DFT results

According to N12, CoNi₃Cu₂ (space group P3m1) has a density of states N(E) averaged over approximately EF ± 0.2 eV of 0.979 states/eV per atom, a near-EF spin polarization of -64.17 % and a largest atomic spin magnetic moment of 1.608 μB. According to DFT (LDA), YAlC (space group Cmcm) has a density of states N(E) averaged over approximately EF ± 0.2 eV of 0.142 states/eV per atom. According to DFT (PBEsol), BaTiH₄ (space group R3̄m) has a density of states N(E) averaged over approximately EF ± 0.2 eV of 0.481 states/eV per atom, a Voigt–Reuss–Hill shear modulus of 30.15 GPa, a modulus of elasticity (Hill average) of 77.73 GPa, an elastic constant C11 of 82.60 GPa, an elastic constant C12 of 32.90 GPa and an elastic constant C13 of 52.39 GPa. At the rev-vdW-DF2 level, Mg2ZrTiIr2Zn2 (space group P-4m2) shows a density of states N(E) averaged over approximately EF ± 0.2 eV of 0.721 states/eV per atom. According to vdW-DF, CoPt2Pd (space group P4/mmm) has a density of states N(E) averaged over approximately EF ± 0.2 eV of 1.044 states/eV per atom, a mean Fermi speed of 3.871 10⁵ m/s, a near-EF spin polarization of -31.39 % and a largest atomic spin magnetic moment of 1.937 μB. At the SG4 level, Zr₈V (space group I4/mmm) shows a density of states N(E) averaged over approximately EF ± 0.2 eV of 1.550 states/eV per atom. At the LAK level, SbBi₃ (space group Im3̄m) shows a density of states N(E) averaged over approximately EF ± 0.2 eV of 0.574 states/eV per atom. At the DFT (LDA) level, Cu₂AgSn₆ (space group C2/m) shows a density of states N(E) averaged over approximately EF ± 0.2 eV of 0.393 states/eV per atom.